DFT results

At the PBE0@PBE level, an atomically thin sheet of SiP shows an electron affinity of 3.25 eV.

According to DFT (PBE), an atomically thin sheet of ordered Sb2Se1.5Te1.5 (-3% biaxial strain in its plane) has an electron affinity of 4.46 eV.

At the DFT (r2SCAN) level, an atomically thin sheet of InGaSSe (+4.8% uniaxial strain in its plane, at right angles to a shortest lattice vector, other dimensions held) (remark: doubtful) shows an electron affinity of 4.86 eV.

According to DFT (PBEsol), a sheet of Mo2SSe3 (remark: doubtful) has an electron affinity of 3.73 eV.

At the DFT (PBE) level, a sheet of Sb2Te3 (+0.8% uniaxial strain along a shortest lattice vector) shows an electron affinity of 4.40 eV.

At the DFT (r2SCAN) level, an atomically thin sheet of GeSb2SeTe3 (remark: doubtful) shows an electron affinity of 4.24 eV.

At the hybrid DFT (HSE06) level, an atomically thin sheet of BiSbSeTe2 (remark: doubtful) shows an electron affinity of 4.83 eV.

According to DFT (PBEsol), a sheet of WMoS4 has an electron affinity of 4.17 eV.

At the DFT (r2SCAN) level, an atomically thin sheet of HfS2 (on the lattice of TiS2) shows an electron affinity of 5.41 eV.

At the hybrid DFT (HSE06) level, an atomically thin sheet of ordered As2Se1.5S1.5 (remark: doubtful) shows an electron affinity of 3.36 eV.

According to WC, an atomically thin sheet of MoS2 (+1.5% uniaxial strain in its plane, at right angles to a shortest lattice vector) has an electron affinity of 4.26 eV.

At the PBE0@PBE level, a sheet of BiSbTe3 (+1% biaxial strain in its plane) (remark: doubtful) shows an electron affinity of 4.00 eV.

According to DFT (r2SCAN), an atomically thin sheet of B2PN (+3% biaxial strain in its plane) has an electron affinity of 3.13 eV.

According to DFT (PBE), an atomically thin sheet of SnPtS4 (+1.2% biaxial strain in its plane) has an electron affinity of 4.76 eV.

At the DFT (PBEsol) level, an atomically thin sheet of ordered In0.5Ga0.5Te (remark: doubtful) shows an electron affinity of 3.88 eV.

At the DFT (r2SCAN) level, an atomically thin sheet of ZrPI (remark: doubtful) shows an electron affinity of 4.81 eV.

According to HSE06@PBE, a sheet of Sb2Se2Te has an electron affinity of 4.50 eV.

At the DFT (PBEsol) level, an atomically thin sheet of BiSbI6 shows an electron affinity of 3.93 eV.

At the DFT (PBE) level, a sheet of Ga6Te3Se2S (+6% uniaxial strain along a shortest lattice vector) (remark: doubtful) shows an electron affinity of 4.74 eV.

According to revPBE, an atomically thin sheet of Bi2Te3 has an electron affinity of 4.36 eV.

At the WC level, a sheet of GeBiSbSe4 shows an electron affinity of 4.83 eV.

At the HSE06@PBE level, an atomically thin sheet of ordered Hg0.5Zn0.5Cl2 shows an electron affinity of 4.61 eV.

At the r2SCAN+rVV10 level, an atomically thin sheet of HfZrSn2Se8 shows an electron affinity of 5.25 eV.

According to RPBE, an atomically thin sheet of Sb2SeTe2 has an electron affinity of 4.25 eV.